formula, space group, theory, result
Cs2Cd3SnAs4, Cm, r2SCAN+rVV10, theoretical density 5.59 g/cc; energy above the lowest-energy combination of other phases 7 meV/atom; cohesive energy 2.55 eV atom⁻¹; DOS(EF) 0.09 per eV per atom
LiYbAlF6, P-31c, r2SCAN meta-GGA, incompressibility 74 GPa
Mg4Mn2As2Te3, I-4m2, r2SCAN meta-GGA, V/N 28.1 Å³/atom
LiCuAl2Se4, I-4, r2SCAN+rVV10, magnetic moment 0.00 μB/atom